Simulation summary

When a defect pair of substitutional Zr on the Si site and substitutional Zr on the Si site (ZrSi–ZrSi) in low quartz (silica) (total magnetic moment 0 μB for q = 0 and 1 μB for q = -1, metastable configuration at q = -1) is calculated with DFT-r2SCAN (remark: the same atoms are lower as another defect; the pair isn't bound at some charges; one vibration describes it poorly; such barriers missed their lab check, and real ones can be far lower), the classical capture barrier from the configuration-coordinate curves (electron capture at charge 0) is 0.31 eV.

We ran DFT-r2SCAN on a defect pair of substitutional Sc on the Si site and substitutional vanadium on the Si site in 4H-silicon carbide (kk configuration on Si sites, total magnetic moment 1 μ_B for q = -1 and 2 μ_B for q = -2) (remark: the pair isn't bound at some charges; such barriers missed their lab check, and real ones can be far lower) and found that its classical capture barrier from the configuration-coordinate curves (electron capture at charge -1) is 0.04 eV and its Marcus capture barrier (electron capture at charge -1) is 0.04 eV.